Calculated properties

transition-state theory on ωB97M-V//PBE0-D3(BJ) run on the gas-phase reaction GaH2(NMe2) → GaH3 + MeN=CH2 (remark: not checked against measurements) finished: log10 k_uni (s⁻¹) in the high-pressure limit at 200 °C = -4.7, log10 k_uni (s⁻¹) in the high-pressure limit at 300 °C = -1.5, log10 k_uni (s⁻¹) in the high-pressure limit at 400 °C = 0.7
transition-state theory on ωB97M(2)//PBE0-D3(BJ) run on gas-phase reaction Ga(NEtMe)3 → GaH(NEtMe)2 + MeN=CHMe (remark: not checked against measurements) finished: log10 k_uni (s⁻¹) in the high-pressure limit at 200 °C = -5.7, log10 k_uni (s⁻¹) in the high-pressure limit at 300 °C = -2.5, log10 k_uni (s⁻¹) in the high-pressure limit at 400 °C = -0.2
transition-state theory on r2SCAN-D4//PBE0-D3(BJ) run on gas-phase reaction Ti(OMe)3(OEt) → Ti(OH)(OMe)3 + C2H4 (remark: not checked against measurements) finished: log10 k_uni (s⁻¹) in the high-pressure limit at 200 °C = -13.8, log10 k_uni (s⁻¹) in the high-pressure limit at 300 °C = -8.9, log10 k_uni (s⁻¹) in the high-pressure limit at 400 °C = -5.5
transition-state theory on CCSD(T)//PBE0-D3(BJ) run on gas-phase reaction BH2(OEt) → BH + EtOH (remark: not checked against measurements; the saddle lies below the separated products) finished: log10 k_uni (s⁻¹) in the high-pressure limit at 200 °C = -36.9, log10 k_uni (s⁻¹) in the high-pressure limit at 300 °C = -28.0, log10 k_uni (s⁻¹) in the high-pressure limit at 400 °C = -21.8
transition-state theory on ωB97M(2)//PBE0-D3(BJ) run on gas-phase reaction Al(NiPr2)3 → AlH(NiPr2)2 + iPrN=CMe2 (remark: not checked against measurements) finished: log10 k_uni (s⁻¹) in the high-pressure limit at 200 °C = -3.2, log10 k_uni (s⁻¹) in the high-pressure limit at 300 °C = -0.4, log10 k_uni (s⁻¹) in the high-pressure limit at 400 °C = 1.6
transition-state theory on PBE0-D3(BJ) run on the gas-phase reaction Si(OEt)4 → SiH(OEt)3 + MeCHO (remark: not checked against measurements) finished: log10 k_uni (s⁻¹) in the high-pressure limit at 200 °C = -19.4, log10 k_uni (s⁻¹) in the high-pressure limit at 300 °C = -13.6, log10 k_uni (s⁻¹) in the high-pressure limit at 400 °C = -9.6
transition-state theory on CCSD(T)//PBE0-D3(BJ) run on gas-phase reaction HfEt4 → HfHEt3 + C2H4 (remark: not checked against measurements; the saddle lies below the separated products) finished: log10 k_uni (s⁻¹) in the high-pressure limit at 200 °C = -0.6, log10 k_uni (s⁻¹) in the high-pressure limit at 300 °C = 1.7, log10 k_uni (s⁻¹) in the high-pressure limit at 400 °C = 3.3
transition-state theory on ωB97M(2)//PBE0-D3(BJ) run on gas-phase reaction GaH2(NHtBu) → GaH + tBuNH2 (remark: not checked against measurements) finished: log10 k_uni (s⁻¹) in the high-pressure limit at 200 °C = -14.4, log10 k_uni (s⁻¹) in the high-pressure limit at 300 °C = -9.5, log10 k_uni (s⁻¹) in the high-pressure limit at 400 °C = -6.1
transition-state theory on ωB97M(2)//PBE0-D3(BJ) run on gas-phase reaction GaCl2(OtBu) → GaCl2(OH) + Me2C=CH2 (remark: not checked against measurements) finished: log10 k_uni (s⁻¹) in the high-pressure limit at 200 °C = -11.0, log10 k_uni (s⁻¹) in the high-pressure limit at 300 °C = -6.5, log10 k_uni (s⁻¹) in the high-pressure limit at 400 °C = -3.4
transition-state theory on r2SCAN-D4//PBE0-D3(BJ) run on gas-phase reaction Sb(NEt2)3 → Sb(NHEt)(NEt2)2 + C2H4 (remark: not checked against measurements) finished: log10 k_uni (s⁻¹) in the high-pressure limit at 200 °C = -14.2, log10 k_uni (s⁻¹) in the high-pressure limit at 300 °C = -9.4, log10 k_uni (s⁻¹) in the high-pressure limit at 400 °C = -6.0
transition-state theory on CCSD(T)//PBE0-D3(BJ) run on gas-phase reaction Hf(NEt2)(OMe)3 → HfH(OMe)3 + EtN=CHMe (remark: not checked against measurements; the saddle lies below the separated products) finished: log10 k_uni (s⁻¹) in the high-pressure limit at 200 °C = -6.2, log10 k_uni (s⁻¹) in the high-pressure limit at 300 °C = -2.8, log10 k_uni (s⁻¹) in the high-pressure limit at 400 °C = -0.5
transition-state theory on ωB97M(2)//PBE0-D3(BJ) run on the gas-phase reaction Sn(iBu)Cl3 → SnHCl3 + Me2C=CH2 (remark: not checked against measurements) finished: log10 k_uni (s⁻¹) in the high-pressure limit at 200 °C = -17.2, log10 k_uni (s⁻¹) in the high-pressure limit at 300 °C = -11.9, log10 k_uni (s⁻¹) in the high-pressure limit at 400 °C = -8.2
transition-state theory on CCSD(T)//PBE0-D3(BJ) run on the gas-phase reaction Al(NEtMe)3 → AlH(NEtMe)2 + MeN=CHMe (remark: not checked against measurements) finished: log10 k_uni (s⁻¹) in the high-pressure limit at 200 °C = -5.4, log10 k_uni (s⁻¹) in the high-pressure limit at 300 °C = -2.2, log10 k_uni (s⁻¹) in the high-pressure limit at 400 °C = 0.1
transition-state theory on PBE0-D3(BJ) run on gas-phase reaction Ga(iPr)Cl2 → GaHCl2 + propene (remark: not checked against measurements) finished: log10 k_uni (s⁻¹) in the high-pressure limit at 200 °C = -8.5, log10 k_uni (s⁻¹) in the high-pressure limit at 300 °C = -4.8, log10 k_uni (s⁻¹) in the high-pressure limit at 400 °C = -2.1
transition-state theory on PBE0-D3(BJ) run on gas-phase reaction TeH(vinyl) → Te + C2H4 (remark: not checked against measurements; the products need a change of spin) finished: log10 k_uni (s⁻¹) in the high-pressure limit at 200 °C = -1.1, log10 k_uni (s⁻¹) in the high-pressure limit at 300 °C = 1.3, log10 k_uni (s⁻¹) in the high-pressure limit at 400 °C = 3.0
transition-state theory on PBE0-D3(BJ) run on the gas-phase reaction TiCp2(OiPr)2 → TiCp2H(OiPr) + Me2CO (remark: not checked against measurements) finished: log10 k_uni (s⁻¹) in the high-pressure limit at 200 °C = -9.1, log10 k_uni (s⁻¹) in the high-pressure limit at 300 °C = -5.2, log10 k_uni (s⁻¹) in the high-pressure limit at 400 °C = -2.5
transition-state theory on r2SCAN-D4//PBE0-D3(BJ) run on gas-phase reaction Zr(NiPr2)(OMe)3 → Zr(NHiPr)(OMe)3 + propene (remark: not checked against measurements) finished: log10 k_uni (s⁻¹) in the high-pressure limit at 200 °C = -16.5, log10 k_uni (s⁻¹) in the high-pressure limit at 300 °C = -11.4, log10 k_uni (s⁻¹) in the high-pressure limit at 400 °C = -7.8
transition-state theory on PBE0-D3(BJ) run on gas-phase reaction Nb(NtBu)(NEt2)3 → Nb(NtBu)(NHEt)(NEt2)2 + C2H4 (remark: not checked against measurements) finished: log10 k_uni (s⁻¹) in the high-pressure limit at 200 °C = -16.3, log10 k_uni (s⁻¹) in the high-pressure limit at 300 °C = -11.1, log10 k_uni (s⁻¹) in the high-pressure limit at 400 °C = -7.4
transition-state theory on ωB97M(2)//PBE0-D3(BJ) run on gas-phase reaction AlH2(nPr) → AlH + C3H8 (remark: not checked against measurements) finished: log10 k_uni (s⁻¹) in the high-pressure limit at 200 °C = -16.1, log10 k_uni (s⁻¹) in the high-pressure limit at 300 °C = -11.1, log10 k_uni (s⁻¹) in the high-pressure limit at 400 °C = -7.5
transition-state theory on r2SCAN-D4//ωB97M-V run on gas-phase reaction PH2Cl → PH + HCl (remark: not checked against measurements; the products need a change of spin) finished: log10 k_uni (s⁻¹) in the high-pressure limit at 200 °C = -17.5, log10 k_uni (s⁻¹) in the high-pressure limit at 300 °C = -12.0, log10 k_uni (s⁻¹) in the high-pressure limit at 400 °C = -8.0
transition-state theory on ωB97M(2)//PBE0-D3(BJ) run on the gas-phase reaction MoHF4 → MoF3 + HF (remark: not checked against measurements; the products need a change of spin) finished: log10 k_uni (s⁻¹) in the high-pressure limit at 200 °C = -3.4, log10 k_uni (s⁻¹) in the high-pressure limit at 300 °C = -0.4, log10 k_uni (s⁻¹) in the high-pressure limit at 400 °C = 1.8
transition-state theory on r2SCAN-D4//PBE0-D3(BJ) run on gas-phase reaction ZnH(OiPr) → ZnH2 + Me2CO (remark: not checked against measurements) finished: log10 k_uni (s⁻¹) in the high-pressure limit at 200 °C = 0.0, log10 k_uni (s⁻¹) in the high-pressure limit at 300 °C = 2.4, log10 k_uni (s⁻¹) in the high-pressure limit at 400 °C = 4.1
transition-state theory on ωB97M-V//PBE0-D3(BJ) run on gas-phase reaction B(NHtBu)3 → B(NH2)(NHtBu)2 + Me2C=CH2 (remark: not checked against measurements) finished: log10 k_uni (s⁻¹) in the high-pressure limit at 200 °C = -18.4, log10 k_uni (s⁻¹) in the high-pressure limit at 300 °C = -12.9, log10 k_uni (s⁻¹) in the high-pressure limit at 400 °C = -9.1
transition-state theory on r2SCAN-D4//PBE0-D3(BJ) run on gas-phase reaction Zr(NEtMe)(OMe)3 → Zr(NHMe)(OMe)3 + C2H4 (remark: not checked against measurements) finished: log10 k_uni (s⁻¹) in the high-pressure limit at 200 °C = -15.9, log10 k_uni (s⁻¹) in the high-pressure limit at 300 °C = -10.6, log10 k_uni (s⁻¹) in the high-pressure limit at 400 °C = -6.9